Computed values

At the GGA-PBEsol level, BaMg2PAs [P3m1] shows an enthalpy of formation of -0.95 eV per atom.